Computed values

1. chlorine-passivated Si(100)-2×1 surface with a single Cl on every dimer atom, N atom (bonded to 3 C; one of 2 alike) of intact adsorbed 1,3-dimethylimidazol-2-ylidene, adsorption density 0.85 nm⁻²: r2SCAN ΔSCF on r2SCAN+rVV10 geometries (remark: a bond of the surface opens; less sure, as electrons probably drifted into a level that the hole pulls down) N 1s BE (vs. E<sub>vac</sub> of the adsorbate-free surface, one-point calibration to experiment) 406.81 eV
2. the gas-phase dissociative ionization e⁻ + AlCl2(NH2) → AlCl(NH2)⁺ + Cl + 2 e⁻: PBE0-D3(BJ)//ωB97X-D3(BJ) (remark: not checked against measurements) 0 K thermochemical limit for the reaction 12.34 eV
3. product complex of the gas-phase silylation MoO2(acac)2 + SiH4 → MoO2(SiH3)(acac) + Hacac, singlet; Hacac: acetylacetone (enol), acac: acetylacetonate: PW6B95-D3(BJ)//ωB97X-D3(BJ) (remark: not checked against measurements) ΔH_298 with respect to the isolated reactants 44.2 kJ/mol
4. GaEt3 adsorbed on bare Co(0001), coverage 1.19 per nm², reacted: split into GaC4H10 (on Co) and C2H5 (on Co), 1 Ga-C bond opened: rev-vdW-DF2 (remark: the same calculation in r2SCAN+rVV10 missed its lab check; other products may be lower) reactive adsorption energy from the gas (negative if exothermic) -2.01 eV
5. H atom transfer from adsorbed CHC to the Si-terminated NbSi<sub>2</sub>(10-12) surface, leaving C2*: rev-vdW-DF2 (remark: this method missed its lab check) barrier height from the adsorbed reactant to the transition state 1.63 eV
6. SiI<sub>3</sub>CH<sub>2</sub>CHCH<sub>2</sub>* -> SiI<sub>2</sub>CH<sub>2</sub>CHCH<sub>2</sub>* + I* on RhSi(011) with the MnP structure, Si-terminated, in the b < a < c setting: rev-vdW-DF2 (remark: not checked against measurements) reaction energy relative to isolated adsorbed species, without coadsorbate interactions -1.61 eV
7. reaction SiH3Cl* → SiH2Cl* + H* on Si-terminated CoSi2(111) precovered with 5.4 SiCl per nm², in-plane cell area 1.12 nm²: rev-vdW-DF2 (remark: this method missed its lab check on clean surfaces' barriers; DFT didn't follow the whole path; the clean surface's value is doubtful) change in apparent activation energy relative to the clean surface, both measured from the gas phase 0.21 eV
8. bare TiN(100) versus amorphous SiO<sub>2</sub> with 4.1 OH per nm², initial uptake of tricarbonyl(trimethylenemethane)ruthenium after the inhibitor methanethiol (100 Pa; a full layer wherever it stays), p<sub>precursor</sub> = 10 Pa: transition-state theory on optB88-vdW//r2SCAN+rVV10 (no better than guessing on published processes) (remark: r2SCAN+rVV10 missed its lab check on sticking probabilities; first steps on ideal surfaces, not a film's selectivity; one patch of a glass that a learned potential made; the limits are for a further step that takes 1 s or no time; the reference surface relaxed to a lower form; the slab has a lower form; this approach missed its lab check on selectivity; uptake on TiN(100) is rough) lower limit of log10 of the uptake rate on TiN(100) over that on SiO<sub>2</sub> at 150 °C -17.2, lower limit of log10 of the uptake rate on TiN(100) over that on SiO<sub>2</sub> at 250 °C -14.2, lower limit of log10 of the uptake rate on TiN(100) over that on SiO<sub>2</sub> at 350 °C -12.0, upper limit of lg(R_TiN(100)/R_SiO<sub>2</sub>) at T = 150 °C -14.3, upper limit of lg(R_TiN(100)/R_SiO<sub>2</sub>) at T = 250 °C -9.6, upper limit of lg(R_TiN(100)/R_SiO<sub>2</sub>) at T = 350 °C -6.1